At the DFT-r2SCAN level, the Zr$_\text{Ti}$ defect in Ti$_{2}$In$_{3}$ in No. 83 (substituted fraction x = 1/12) shows a substitutional energy of -0.5 eV.